We ran DFT-PBEsol on Hf substituting for Zr in ZrNbNO3 (P21) (1 in 4) and found that its substitutional energy is -0.12 eV.